Computed values

Task: estimate the r2SCAN+rVV10 result for PtTeSe4 in #12.
Answer: computed monolayer band gap 0.68 eV, computed Eg,dir (monolayer) 0.73 eV and computed energy gap of an isolated layer including spin–orbit effects 0.69 eV